DFT results

Calculations on the reaction O-H* + Y(MeCp)3 → O-Y(MeCp)2* + MeCpH (Y(MeCp)3 = tris(methylcyclopentadienyl)yttrium) at a full inhibitor layer of aniline (bound by aniline + OH* → C6H6N* + H2O; 4.2 per nm²), less one molecule per cell, on a-HfO2 with a surface OH coverage of 6.7 per nm² (at a gas pressure of 10 Pa, in a 1.19 nm² simulation cell) with transition-state theory on ωB97M-V//r2SCAN+rVV10 (remark: not checked against measurements; a surface atom is drawn up, over an unknown barrier; an unconfirmed saddle; one patch of a glass that a learned potential made; with estimated vibrations) yield a log10 of the first-order rate constant for reaction of the adsorbed species, in s⁻¹, at 250 °C of -12.3.
With transition-state theory on rev-vdW-DF2//r2SCAN+rVV10, we obtain for the reaction [C6H5N]H* + Al(iBu)3 → [C6H5N]Al(iBu)2* + isobutane (Al(iBu)3 = triisobutylaluminium) at a full inhibitor layer of aniline (bound by aniline → C6H6N* + ½ H2; 5.4 per nm²), less one molecule per cell, on clean Cu(111) surface (at a gas pressure of 10 Pa, in a 1.48 nm² simulation cell) (remark: not checked against measurements; a lower path may exist; from a constrained structure, not a true saddle; with estimated vibrations) a log10 of the first-order rate constant for reaction of the adsorbed species, in s⁻¹, at 250 °C of -18.5.